LaY2TaO7 [Cmcm], electrons / HSE06+SOC / thermopower S with 1e+18 carriers/cm³ at 300 K -603 μV/K / thermopower S with 1e+19 carriers/cm³ at 300 K -407 μV/K / thermopower S with 1e+20 carriers/cm³ at 300 K -225 μV/K / thermopower S with 1e+21 carriers/cm³ at 300 K -68 μV/K
rhombohedral LaAgTeS [R3̄m] / r²SCAN and r²SCAN+rVV10 / maximum polar-mode LO frequency ωLO 282 cm⁻¹